Computed values

Formula, System, Method, Remark, Quadrupole coupling C_Q of ¹⁷O [MHz], Field-gradient asymmetry η
low-density amorphous InGaZnO4 (5.24 g/cm³), "O atom (bonded to 1 In, 1 Ga and 1 Zn; 3.56 Å from the defect) at an O vacancy (charge +2; the missing O was bonded to 1 In and 3 Zn; nearest metals In at 2.2 Å, Zn at 2.3 Å, Zn at 2.4 Å, Zn at 2.5 Å and Ga at 3.6 Å)", DFT (r2SCAN), such values missed their lab check; a learned potential made the glass; includes a lasting rearrangement of the glass, 4.85, 0.51